Simulation summary

HSE06 on r2SCAN geometries gives an In atom (neighbours O at 2.09, 2.16, 2.21, 2.24 and 2.25 Å; H at 1.97 Å; nearest metal In at 3.19 Å; 1.97 Å from the defect) at an O vacancy with one H 3.7 Å away (charge 0; as H on metal; the missing O was bonded to 2 In and 1 Ga; the metals nearest to the vacant site are In at 2.0 Å, Zn at 2.2 Å, Zn at 2.6 Å, Zn at 2.7 Å and Ga at 2.9 Å) in amorphous InGaZnO4 (cooled at 270 K/ps) (remark: a learned potential made the glass; it may ionize in a larger cell) an integrated s spin density within the atom's PAW sphere of 0.001 electrons, a p-orbital spin population in the atom's PAW sphere of 0.003 electrons and a d contribution to the atomic spin moment inside the PAW sphere of 0.002 electrons.